We ran GFN1-xTB (tight binding) on Ti4VCN4 in Immm (+0.8% (001) biaxial strain) and found that its energy relative to the unstrained cell is 1.568 meV/atom and its mean in-plane stress, positive in tension is 3.426 GPa.
When příbramite (CuSbSe2) in Pnma (-1.2% biaxial strain in the (010) plane) is calculated with DFT (PBE), the energy relative to the unstrained cell is 1.714 meV/atom and the mean in-plane stress, positive in tension is -0.899 GPa.
When BeO in F-43m (-1.6% (111) biaxial strain) is calculated with r2SCAN meta-GGA, the energy relative to the unstrained cell is 6.927 meV/atom and the mean in-plane stress, positive in tension is -9.816 GPa.
We ran DFT-LDA on CsTlF3 in Fm-3m (+2% biaxial strain in the (001) plane, other dimensions held) and found that its energy relative to the unstrained cell is 4.034 meV/atom and its mean in-plane stress, positive in tension is 1.995 GPa.
We ran DFT (PBE) on HfTiC2 in Pmmn (+2.25% biaxial strain in the (010) plane, other dimensions held) (remark: doubtful) and found that its energy relative to the unstrained cell is 19.34 meV/atom.
When ordered Ga0.5Al0.5Sb in P-4m2 (uniaxial strain ∥ [110]: +3%) is calculated with WC, the energy relative to the unstrained cell is 4.627 meV/atom and the uniaxial stress, positive in tension is 1.763 GPa.
We ran EAM (force field) on Fe5Co4Pt2Ni3 in P4mm (uniaxial strain ∥ [001]: -3%) and found that its energy relative to the unstrained cell is 2.606 meV/atom and its uniaxial stress, positive in tension is -2.374 GPa.
We ran PET-OMat-S+D3(BJ) (machine-learned potential) on CdMnS2 in Cm (+2.4% uniaxial strain along [100], other dimensions held) and found that its energy relative to the unstrained cell is 3.375 meV/atom and its uniaxial stress, positive in tension is 1.944 GPa.